Q: What does SevenNet-l3i5 (machine-learned potential) give for HfScN2 (P4/mmm) (3 + 3 superlattice)?
A: The cell volume per atom is 11.6 Å³/atom.

Task: estimate the MACE-MPA-0 (machine-learned potential) result for LaHO2 (P21/m).
Answer: cell volume per atom 13.7 Å³/atom

Q: What does LDA give for In₂GaAlP₄ (Pmm2, No. 25)?
A: The cell volume per atom is 22.2 Å³/atom.

Q: What does MACE-MPA-0 (machine-learned potential) give for ordered Cd₀.₅Zn₀.₅S (P4̄m2, No. 115)?
A: The cell volume per atom is 23.0 Å³/atom.

Task: estimate the PET-OMAD-S (machine-learned potential) result for W3Mo (P2/m).
Answer: cell volume per atom 15.6 Å³/atom

Task: estimate the PET-OMAD-S (machine-learned potential) result for Sc₂AlGaN₄ (P3m1, No. 156) ((1,1) superlattice).
Answer: cell volume per atom 12.5 Å³/atom

Task: estimate the rigid-ion Morse (force field) result for Sn₂GeSiO₈ (Pm, No. 6).
Answer: cell volume per atom 10.4 Å³/atom

Task: estimate the PBE+D3(BJ) result for ordered W₀.₅Mo₀.₅Se₂ (P6̄m2, No. 187).
Answer: cell volume per atom 19.7 Å³/atom